{"formula": "SnCd5S5Se", "sg": "P3m1", "case": "under 0.5 GPa pressure", "xc": "PBE", "remark": "doubtful", "hole eff. mass (directional harmonic avg.) [m_0]": 0.414}
{"formula": "TaLi3O4", "sg": "Pmn21", "case": "under uniaxial strain of +0.5% in the [001] direction", "xc": "PBEsol", "remark": "doubtful", "hole eff. mass (directional harmonic avg.) [m_0]": 3.524}
{"formula": "Hf2TiSiO8", "sg": "Pm", "xc": "PBEsol", "hole eff. mass (directional harmonic avg.) [m_0]": 1.833}
{"formula": "ScB5N6", "sg": "R32", "xc": "LDA", "remark": "doubtful", "hole eff. mass (directional harmonic avg.) [m_0]": 2.152}